{"compound": "V₂In", "space_group": "I4/mmm, no. 139", "system": "(100) surface, 4.7 Å thick", "method": "PBEsol", "density of states within about 0.2 eV of the Fermi energy [states/eV per atom]": 0.925}
{"compound": "1T-stannic selenide", "space_group": "P-3m1, no. 164", "method": "HSE06+D3(BJ)", "computed largest gap near EF [eV]": 1.318, "computed ε(lowest unoccupied) − ε(highest occupied) [eV]": 1.318, "measured": "band gap 1.0 eV (n-type)"}
{"compound": "MgCdTe₂", "space_group": "R3m, no. 160", "system": "substitutional Ag on the Mg site (site 1 of 2), on 1 of 8 sublattice sites", "method": "r2SCAN", "remark": "doubtful", "net spin magnetisation per cell [μB]": 0.481, "largest local magnetic moment (spin contribution) [μB]": 0.075}
{"compound": "HfTaN2", "space_group": "P-3m1", "system": "(10-10) surface, 7.7 Å film", "method": "r2SCAN", "surface formation energy [J m⁻²]": 1.78}
{"compound": "Ta₂NbRu", "space_group": "Fm-3m, no. 225", "system": "(110) surface, 11.3 Å thick", "method": "r2SCAN+SOC", "density of states within about 0.2 eV of the Fermi energy [states/eV per atom]": 0.793}
{"compound": "GaAl₂PSb₂", "space_group": "Imm2, no. 44", "method": "PBEsol", "compression modulus [GPa]": 61}
{"compound": "BaSr₂Pd₂", "space_group": "Cmc2₁, no. 36", "system": "(100) surface, 4.5 Å thick", "method": "r2SCAN", "average nearest-neighbor distance ⟨dNN⟩ [angstrom]": 3.084, "distance between the top and bottom atomic planes of the slab [angstrom]": 3.735, "separation of the closest pair of atoms [angstrom]": 3.022}
{"compound": "TlNiGaF6", "space_group": "P312", "system": "neutral F vacancy, 27-atom cell", "method": "PBEsol+DMFT", "max. long-lived d moment (PM state) [μB]": 1.942, "largest instantaneous d-shell magnetic moment [μB]": 1.957}
{"compound": "Sn₄As₃S", "space_group": "Cmmm, no. 65", "system": "neutral As vacancy (site 2 of 2), relative to the pure elements, supercell of 32 atoms", "method": "PET-OMat-S (machine-learned potential)", "energy of formation [eV]": 0.47}
{"compound": "americium monophosphide", "space_group": "Fm-3m, no. 225", "system": "(110) surface, 8.0 Å thick", "method": "PBEsol+SOC", "vacuum work function [eV]": 3.23}
{"compound": "enargite-type Cu₃SbS₄", "system": "substitutional Ge on the S site (site 3 of 3), on 1 of 16 sublattice sites", "method": "SOGGA", "density of states within about 0.4 eV of the Fermi energy [states/eV per atom]": 0.376}
{"compound": "Ti4CoBi2", "space_group": "I4/mcm", "method": "PBEsol+DMFT", "max. long-lived d moment (PM state) [μB]": 0.209, "largest instantaneous d-shell magnetic moment [μB]": 1.668, "quasiparticle mass enhancement": 1.285}